PET-OMAD-S (machine-learned potential) predicts that GaInZn (C2/m) has a lowest zone-centre optic mode frequency (negative when imaginary) of 57.90 cm⁻¹.

MACE-MPA-0 (machine-learned potential) predicts that Bi4CaY3 (P2/c) has a lowest zone-centre optic mode frequency (negative when imaginary) of 38.01 cm⁻¹.

PET-OMat-S (machine-learned potential) predicts that CoSn8 (P-62m) has a lowest zone-centre optic mode frequency (negative when imaginary) of 39.06 cm⁻¹.

DFT (PBEsol) gives AlAu6Pd2 (C2/m) a lowest zone-centre optic mode frequency (negative when imaginary) of 23.54 cm⁻¹.